DFT results

crystal & symmetry & theory & result \\
\hline
ScHfPt6 & P4/mmm & r2SCAN meta-GGA & nearest neighbours (Hf–Pt) 2.82 Å; nearest neighbours (Pt–Pt) 2.82 Å; nearest neighbours (Sc–Pt) 2.82 Å \\
monoclinic Y$_5$Br$_8$ & No. 12 & r2SCAN+rVV10 & nearest neighbours (Y–Br) 2.77 Å \\
monoclinic Sc$_6$Pt$_2$S & No. 14 & r2SCAN meta-GGA & nearest neighbours (Sc–S) 2.49 Å; nearest neighbours (Sc–Pt) 2.65 Å \\
monoclinic NaPuO(PO$_4$) & No. 15 & r2SCAN meta-GGA & nearest neighbours (P–O) 1.54 Å; nearest neighbours (Pu–O) 2.09 Å; nearest neighbours (Na–O) 2.26 Å \\
orthorhombic SrNiIn$_2$ & No. 63 & r2SCAN meta-GGA & nearest neighbours (Ni–In) 2.52 Å; nearest neighbours (Sr–In) 3.46 Å \\
Mg6CuZn & I4/mmm & r2SCAN meta-GGA & nearest neighbours (Mg–Cu) 2.76 Å; nearest neighbours (Mg–Zn) 2.76 Å; nearest neighbours (Mg–Mg) 3.15 Å \\
orthorhombic LaRh$_5$Ge$_2$ & No. 71 & r2SCAN meta-GGA & nearest neighbours (Rh–Ge) 2.37 Å; nearest neighbours (La–Rh) 3.21 Å \\
monoclinic NaTi$_2$Cl$_7$ & No. 11 & r2SCAN+U+rVV10 & nearest neighbours (Ti–Cl) 2.28 Å; nearest neighbours (Na–Cl) 2.79 Å \\
orthorhombic Ni$_3$Pt & No. 47 & r2SCAN meta-GGA & nearest neighbours (Ni–Ni) 2.41 Å; nearest neighbours (Ni–Pt) 2.57 Å \\
CoPt5 & P4/mmm & r2SCAN meta-GGA & nearest neighbours (Co–Pt) 2.63 Å; nearest neighbours (Pt–Pt) 2.74 Å \\
cubic TiCoZnAl & No. 216 & r2SCAN meta-GGA & nearest neighbours (Co–Al) 2.58 Å; nearest neighbours (Ti–Co) 2.58 Å; nearest neighbours (Ti–Zn) 2.58 Å \\
B20 nickel monosilicide & No. 198 & r2SCAN meta-GGA & nearest neighbours (Ni–Si) 2.33 Å \\
monoclinic Rb$_2$Ba$_3$I$_8$ & No. 12 & r2SCAN+rVV10 & nearest neighbours (Ba–I) 3.39 Å; nearest neighbours (Rb–I) 3.64 Å \\
Pt3Ga & P4/mbm & r2SCAN meta-GGA & nearest neighbours (Pt–Ga) 2.55 Å \\
triclinic C$_{20}$H$_{10}$La$_2$O$_{18}$ & No. 2 & r2SCAN+rVV10 & nearest neighbours (H–O) 0.97 Å; nearest neighbours (H–C) 1.08 Å; nearest neighbours (C–O) 1.23 Å; nearest neighbours (C–C) 1.39 Å; nearest neighbours (La–O) 2.45 Å \\
Ti4PdCu & P4/mmm & r2SCAN meta-GGA & nearest neighbours (Ti–Cu) 2.69 Å; nearest neighbours (Ti–Pd) 2.78 Å \\
orthorhombic Ti$_2$NbB$_4$ & No. 71 & r2SCAN meta-GGA & nearest neighbours (B–B) 1.79 Å; nearest neighbours (Ti–B) 2.33 Å; nearest neighbours (Nb–B) 2.43 Å \\
Fe4ErGe2 & #58 & r2SCAN meta-GGA & nearest neighbours (Fe–Fe) 2.39 Å; nearest neighbours (Fe–Ge) 2.42 Å; nearest neighbours (Er–Ge) 2.95 Å \\
orthorhombic Mn$_3$Ir & No. 63 & r2SCAN meta-GGA & nearest neighbours (Mn–Mn) 2.63 Å; nearest neighbours (Mn–Ir) 2.68 Å \\
tetragonal Rh$_4$IrZn$_5$ & No. 123 & r2SCAN meta-GGA & nearest neighbours (Rh–Zn) 2.58 Å; nearest neighbours (Ir–Zn) 2.60 Å \\
hexagonal LaMg$_4$Cu & No. 189 & r2SCAN meta-GGA & nearest neighbours (Mg–Cu) 2.59 Å; nearest neighbours (La–Cu) 3.12 Å \\
Rb3La2NdTe6 & C2/m & r2SCAN+rVV10 & nearest neighbours (Nd–Te) 3.20 Å; nearest neighbours (La–Te) 3.24 Å; nearest neighbours (Rb–Te) 3.63 Å \\
tetragonal ZrNbZn$_6$ & No. 123 & r2SCAN meta-GGA & nearest neighbours (Nb–Zn) 2.76 Å; nearest neighbours (Zn–Zn) 2.76 Å; nearest neighbours (Zr–Zn) 2.81 Å \\
hexagonal ZrRuGa & No. 189 & r2SCAN meta-GGA & nearest neighbours (Ru–Ga) 2.58 Å; nearest neighbours (Zr–Ru) 2.78 Å \\